Calculated properties

1. gaseous SnMe3(tBu), name: (tert-butyl)trimethyltin: binary-encounter-Bethe (BEB) theory on G0W0 levels//ωB97X-D3(BJ) (remark: not checked against measurements) total electron ionization cross section at 70 eV 26.3 Å², total electron ionization cross section at 100 eV 25.1 Å², total electron ionization cross section at 200 eV 19.3 Å², total electron ionization cross section at 500 eV 11.1 Å², total electron ionization cross section at 1000 eV 6.64 Å²
2. gaseous GeI2, name: diiodogermylene: binary-encounter-Bethe (BEB) theory on G0W0 levels//ωB97X-D3(BJ) (remark: not checked against measurements) total electron ionization cross section at 70 eV 14.9 Å², total electron ionization cross section at 100 eV 13.4 Å², total electron ionization cross section at 200 eV 9.52 Å², total electron ionization cross section at 500 eV 5.12 Å², total electron ionization cross section at 1000 eV 3.00 Å²
3. gaseous SbCl3(NMe3), name: trichloro(trimethylamine)antimony: binary-encounter-Bethe (BEB) theory on G0W0 levels//ωB97X-D3(BJ) (remark: not checked against measurements) total electron ionization cross section at 70 eV 26.5 Å², total electron ionization cross section at 100 eV 25.3 Å², total electron ionization cross section at 200 eV 19.5 Å², total electron ionization cross section at 500 eV 11.1 Å², total electron ionization cross section at 1000 eV 6.68 Å²
4. gaseous SbH2(tBu), name: (tert-butyl)dihydridoantimony: binary-encounter-Bethe (BEB) theory on G0W0 levels//ωB97X-D3(BJ) (remark: not checked against measurements) total electron ionization cross section at 70 eV 17.6 Å², total electron ionization cross section at 100 eV 16.6 Å², total electron ionization cross section at 200 eV 12.7 Å², total electron ionization cross section at 500 eV 7.20 Å², total electron ionization cross section at 1000 eV 4.30 Å²
5. gaseous Hf(OMe)4(NMe3), name: tetramethoxo(trimethylamine)hafnium: binary-encounter-Bethe (BEB) theory on Hartree-Fock orbitals with an ωB97M-V threshold (remark: not checked against measurements) total electron ionization cross section at 70 eV 31.9 Å², total electron ionization cross section at 100 eV 31.8 Å², total electron ionization cross section at 200 eV 26.0 Å², total electron ionization cross section at 500 eV 15.7 Å², total electron ionization cross section at 1000 eV 9.58 Å²
6. gaseous AsFBr, name: bromofluoroarsenic: binary-encounter-Bethe (BEB) theory on G0W0 levels//ωB97X-D3(BJ) (remark: not checked against measurements) total electron ionization cross section at 70 eV 8.85 Å², total electron ionization cross section at 100 eV 8.50 Å², total electron ionization cross section at 200 eV 6.66 Å², total electron ionization cross section at 500 eV 3.89 Å², total electron ionization cross section at 1000 eV 2.35 Å²
7. gaseous Hf(NMe2)3(NSi2H6), name: tris(dimethylamido)(disilylamido)hafnium: binary-encounter-Bethe (BEB) theory on G0W0 levels//ωB97X-D3(BJ) (remark: not checked against measurements) total electron ionization cross section at 70 eV 42.0 Å², total electron ionization cross section at 100 eV 40.4 Å², total electron ionization cross section at 200 eV 31.5 Å², total electron ionization cross section at 500 eV 18.3 Å², total electron ionization cross section at 1000 eV 11.0 Å²
8. gaseous SiF3(iPr-amd), name: (N,N'-diisopropylacetamidinato)trifluorosilane: binary-encounter-Bethe (BEB) theory on Hartree-Fock orbitals with an ωB97M-V threshold (remark: not checked against measurements) total electron ionization cross section at 70 eV 26.7 Å², total electron ionization cross section at 100 eV 27.0 Å², total electron ionization cross section at 200 eV 22.5 Å², total electron ionization cross section at 500 eV 13.8 Å², total electron ionization cross section at 1000 eV 8.47 Å²
9. gaseous BF(OH), name: fluoro(hydroxo)boron: binary-encounter-Bethe (BEB) theory on G0W0 levels//ωB97X-D3(BJ) (remark: not checked against measurements) total electron ionization cross section at 70 eV 4.58 Å², total electron ionization cross section at 100 eV 4.74 Å², total electron ionization cross section at 200 eV 4.14 Å², total electron ionization cross section at 500 eV 2.63 Å², total electron ionization cross section at 1000 eV 1.65 Å²
10. gaseous Ti(OMe)3(OSiMe3), name: trimethoxo(trimethylsiloxo)titanium: binary-encounter-Bethe (BEB) theory on Hartree-Fock orbitals with an ωB97M-V threshold (remark: not checked against measurements) total electron ionization cross section at 70 eV 28.4 Å², total electron ionization cross section at 100 eV 28.3 Å², total electron ionization cross section at 200 eV 23.2 Å², total electron ionization cross section at 500 eV 13.9 Å², total electron ionization cross section at 1000 eV 8.52 Å²
11. gaseous WOCl4(PMe3), name: tetrachlorooxo(trimethylphosphine)tungsten: binary-encounter-Bethe (BEB) theory on G0W0 levels//ωB97X-D3(BJ) (remark: not checked against measurements) total electron ionization cross section at 70 eV 33.5 Å², total electron ionization cross section at 100 eV 32.2 Å², total electron ionization cross section at 200 eV 25.1 Å², total electron ionization cross section at 500 eV 14.5 Å², total electron ionization cross section at 1000 eV 8.72 Å²
12. gaseous SiCpMe3, name: (cyclopentadienyl)trimethylsilane: binary-encounter-Bethe (BEB) theory on G0W0 levels//ωB97X-D3(BJ) (remark: not checked against measurements) total electron ionization cross section at 70 eV 25.7 Å², total electron ionization cross section at 100 eV 24.6 Å², total electron ionization cross section at 200 eV 19.1 Å², total electron ionization cross section at 500 eV 11.0 Å², total electron ionization cross section at 1000 eV 6.60 Å²
13. gaseous C2F3I, name: trifluoroiodoethylene: binary-encounter-Bethe (BEB) theory on G0W0 levels//ωB97X-D3(BJ) (remark: not checked against measurements) total electron ionization cross section at 70 eV 11.2 Å², total electron ionization cross section at 100 eV 11.2 Å², total electron ionization cross section at 200 eV 9.45 Å², total electron ionization cross section at 500 eV 5.85 Å², total electron ionization cross section at 1000 eV 3.63 Å²
14. gaseous IrS, name: iridium monosulfide: binary-encounter-Bethe (BEB) theory on G0W0 levels//ωB97X-D3(BJ) (remark: not checked against measurements) total electron ionization cross section at 70 eV 11.1 Å², total electron ionization cross section at 100 eV 10.5 Å², total electron ionization cross section at 200 eV 8.10 Å², total electron ionization cross section at 500 eV 4.68 Å², total electron ionization cross section at 1000 eV 2.82 Å²
15. gaseous SbMe2(tBu), name: (tert-butyl)dimethylantimony: binary-encounter-Bethe (BEB) theory on Hartree-Fock orbitals with an ωB97M-V threshold (remark: not checked against measurements) total electron ionization cross section at 70 eV 21.3 Å², total electron ionization cross section at 100 eV 20.4 Å², total electron ionization cross section at 200 eV 15.7 Å², total electron ionization cross section at 500 eV 9.04 Å², total electron ionization cross section at 1000 eV 5.43 Å²
16. gaseous MoF, name: molybdenum monofluoride: binary-encounter-Bethe (BEB) theory on G0W0 levels//ωB97X-D3(BJ) (remark: not checked against measurements) total electron ionization cross section at 70 eV 7.55 Å², total electron ionization cross section at 100 eV 7.42 Å², total electron ionization cross section at 200 eV 6.09 Å², total electron ionization cross section at 500 eV 3.71 Å², total electron ionization cross section at 1000 eV 2.29 Å²